Simulation summary

| Compound | Case | Method | Remark | Quadrupole coupling C_Q of ¹¹⁵In [MHz] |
|---|---|---|---|---|
| a-InGaZnO4 obtained at a quenching rate of 270 K ps⁻¹ | In atom (bonded to 5 O; to 6 O without the defect; 2.37 Å from the defect) at an O vacancy (charge +2; the missing O was bonded to 1 In, 1 Ga and 2 Zn; nearest metals In at 2.4 Å, Zn at 2.4 Å, Ga at 2.6 Å, Zn at 3.0 Å and Zn at 3.2 Å) | LAK on r²SCAN geometries | such values missed their lab check, which had only other elements; a learned potential made the glass | 319 |